Compound  Space group  Theory  Remark  Energy of mixing from YMoN3 and LaMoN3 in the P21/m structure [meV/atom]
monoclinic LaYMo2N6  Pm, monoclinic  rev-vdW-DF2  doubtful: it includes the strain energy of another functional's geometry  17.26